GeSiC (space group No. 156), (11-20) facet, 6.6 Å thick film
functional: DFT-PBEsol
specific surface energy: 1.2 J m-2

L10 CoPt (space group No. 123), (110) facet, 5.6 Å thick film
functional: PET-OMat-S (machine-learned potential)
specific surface energy: 2.2 J m-2

NbMo (space group No. 65), (010) facet, 18.2 Å thick film
functional: DFT-PBEsol
specific surface energy: 2.7 J m-2

WC-type NbN (space group P-6m2), (11-20) surface, 5.9 Å film
functional: DFT-PBE
remark: doubtful: it includes the strain energy of another functional's geometry
specific surface energy: 3.0 J m-2

phenacite-type germanium(IV) nitride, (0001) facet, 4.6 Å thick film
functional: DFT-PBE
remark: doubtful: it includes the strain energy of another functional's geometry
specific surface energy: 1.9 J m-2

MgZn3O4 (space group No. 38), (010) facet, 4.0 Å thick film
functional: DFT-PBE
specific surface energy: 2.6 J m-2

MgCdZn2O4 (space group No. 156), (11-20) facet, 5.0 Å thick film
functional: MACE-MPA-0 (machine-learned potential)
specific surface energy: 0.9 J m-2

IrPtSi2 (space group No. 11), (010) facet, 7.1 Å thick film
functional: DFT (LDA)
remark: doubtful: it includes the strain energy of another functional's geometry
specific surface energy: 2.2 J m-2

RbO3Br (space group R3m), (11-20) surface, 12.3 Å film
functional: DFT-PBEsol
specific surface energy: 0.2 J m-2

hcp Pd (space group P63/mmc), (10-10) surface, 14.1 Å film
functional: DFT (r2SCAN)
remark: doubtful: it includes the strain energy of another functional's geometry
specific surface energy: 1.6 J m-2
measured: Pd (fcc, Fm-3m): mean surface energy 2.1 J/m²

In2AlNAs2 (space group No. 44), (100) facet, 3.8 Å thick film
functional: DFT-PBEsol
remark: doubtful: it includes the strain energy of another functional's geometry
specific surface energy: 0.5 J m-2

MgMnN2 (space group No. 122), (110) facet, 6.4 Å thick film
functional: MACE-MPA-0 (machine-learned potential)
specific surface energy: 1.1 J m-2

TiTa2N3 (space group No. 139), (001) facet, 19.5 Å thick film
functional: DFT (LDA)
remark: doubtful: it includes the strain energy of another functional's geometry
specific surface energy: 1.5 J m-2

MgHgSe2 (space group No. 156), (11-20) facet, 8.5 Å thick film
functional: MACE-MPA-0 (machine-learned potential)
specific surface energy: 0.3 J m-2

C49 zirconium disilicide, (001) facet, 5.5 Å thick film
functional: DFT (r2SCAN)
remark: doubtful: it includes the strain energy of another functional's geometry
specific surface energy: 1.7 J m-2

Cd2SeTe (space group No. 156), (11-20) facet, 6.7 Å thick film
functional: DFT-PBE
remark: doubtful: it includes the strain energy of another functional's geometry
specific surface energy: 0.2 J m-2